First-principles data

When CdBe2Te3 (#9) (temperature: 300) is calculated with Boltzmann equation in PBEsol, the PBEsol-BTE ⟨κ_lat⟩ at 300 K is 8.05 W/(m K), the smallest principal value of the PBEsol BTE lattice thermal conductivity tensor at 300 K is 7.50 W/(m K), the max/min anisotropy ratio of κ_lat at 300 K from Boltzmann transport calculations using the PBEsol functional is 1.17, the average fractional linewidth Γ/ω at T = 300 K from the phonon BTE with PBEsol force constants is 0.68 % and the ratio of off-diagonal to total phonon thermal conductivity at 300 K in a PBEsol BTE calculation is 0.94 %.

When Cd3MnTe4 (#121) (temperature: 300) is calculated with Boltzmann equation in PBEsol (remark: without scattering by spins), the PBEsol-BTE ⟨κ_lat⟩ at 300 K is 4.30 W/(m K), the smallest principal value of the PBEsol BTE lattice thermal conductivity tensor at 300 K is 4.15 W/(m K) and the max/min anisotropy ratio of κ_lat at 300 K from Boltzmann transport calculations using the PBEsol functional is 1.06.

We ran Boltzmann equation in PBEsol on gamma-dinickel orthosilicate (temperature: 300) (remark: without scattering by spins) and found that its PBEsol-BTE ⟨κ_lat⟩ at 300 K is 22.00 W/(m K), its smallest principal value of the PBEsol BTE lattice thermal conductivity tensor at 300 K is 22.00 W/(m K) and its max/min anisotropy ratio of κ_lat at 300 K from Boltzmann transport calculations using the PBEsol functional is 1.00.

We ran Boltzmann equation in PBEsol on Cu2TeSe3 (Cc) (temperature: 300) and found that its PBEsol-BTE ⟨κ_lat⟩ at 300 K is 0.63 W/(m K), its smallest principal value of the PBEsol BTE lattice thermal conductivity tensor at 300 K is 0.55 W/(m K), its max/min anisotropy ratio of κ_lat at 300 K from Boltzmann transport calculations using the PBEsol functional is 1.41, its average fractional linewidth Γ/ω at T = 300 K from the phonon BTE with PBEsol force constants is 7.26 % and its ratio of off-diagonal to total phonon thermal conductivity at 300 K in a PBEsol BTE calculation is 29.21 %.

We ran Boltzmann equation in PBEsol on Ba5Al6O14 (Cmc21) (temperature: 300) and found that its PBEsol-BTE ⟨κ_lat⟩ at 300 K is 2.54 W/(m K), its smallest principal value of the PBEsol BTE lattice thermal conductivity tensor at 300 K is 2.12 W/(m K), its max/min anisotropy ratio of κ_lat at 300 K from Boltzmann transport calculations using the PBEsol functional is 1.39, its average fractional linewidth Γ/ω at T = 300 K from the phonon BTE with PBEsol force constants is 1.94 % and its ratio of off-diagonal to total phonon thermal conductivity at 300 K in a PBEsol BTE calculation is 20.90 %.

We ran Boltzmann equation in PBEsol on SrZnOTe (#186) (temperature: 300) and found that its PBEsol-BTE ⟨κ_lat⟩ at 300 K is 4.17 W/(m K), its smallest principal value of the PBEsol BTE lattice thermal conductivity tensor at 300 K is 1.96 W/(m K), its max/min anisotropy ratio of κ_lat at 300 K from Boltzmann transport calculations using the PBEsol functional is 2.69, its average fractional linewidth Γ/ω at T = 300 K from the phonon BTE with PBEsol force constants is 1.66 % and its ratio of off-diagonal to total phonon thermal conductivity at 300 K in a PBEsol BTE calculation is 1.63 %.

We ran Boltzmann equation in PBEsol on chalcopyrite magnesium germanium diarsenide (temperature: 300) and found that its PBEsol-BTE ⟨κ_lat⟩ at 300 K is 8.99 W/(m K), its smallest principal value of the PBEsol BTE lattice thermal conductivity tensor at 300 K is 8.74 W/(m K), its max/min anisotropy ratio of κ_lat at 300 K from Boltzmann transport calculations using the PBEsol functional is 1.09, its average fractional linewidth Γ/ω at T = 300 K from the phonon BTE with PBEsol force constants is 0.89 % and its ratio of off-diagonal to total phonon thermal conductivity at 300 K in a PBEsol BTE calculation is 1.58 %.

We ran Boltzmann equation in PBEsol on Bi2Al4O9 (#55) (temperature: 300) and found that its PBEsol-BTE ⟨κ_lat⟩ at 300 K is 5.79 W/(m K), its smallest principal value of the PBEsol BTE lattice thermal conductivity tensor at 300 K is 4.54 W/(m K), its max/min anisotropy ratio of κ_lat at 300 K from Boltzmann transport calculations using the PBEsol functional is 1.47, its average fractional linewidth Γ/ω at T = 300 K from the phonon BTE with PBEsol force constants is 1.55 % and its ratio of off-diagonal to total phonon thermal conductivity at 300 K in a PBEsol BTE calculation is 8.60 %.